DFT-r2SCAN gives Ti$_{4}$InPbN$_{2}$ (space group P$\bar{6}$m2) (-2.4% equibiaxial strain in (0001)) a lattice constant a of 3.092 Å, a lattice constant c of 14.05 Å, a density of 7.730 g/cm³, a mean distance to the nearest neighbour of 2.323 Å, a shortest distance from N to its first shell of neighbours of 2.094 Å and a longest distance from N to its first shell of neighbours of 2.115 Å. DFT-r2SCAN gives FeAlGe (space group I4mm) a lattice constant a of 3.151 Å, a lattice constant c of 7.827 Å, a density of 6.642 g/cm³ and a mean distance to the nearest neighbour of 2.509 Å. DFT-PBEsol predicts that CaIrFeGe$_{2}$ (space group I$\bar{4}$m2) has a lattice constant a of 4.062 Å, a lattice constant c of 10.26 Å, a density of 8.502 g/cm³ and a mean distance to the nearest neighbour of 2.545 Å. DFT-r2SCAN predicts that ordered Hf$_{0.75}$Ti$_{0.25}$TaSi (space group Amm2) (under uniaxial strain of -3% in the [010] direction) has a lattice constant a of 5.388 Å, a lattice constant b of 5.222 Å, a lattice constant c of 14.56 Å, a density of 11.51 g/cm³, a mean distance to the nearest neighbour of 2.661 Å and a shortest distance from Hf to its first shell of neighbours of 2.683 Å.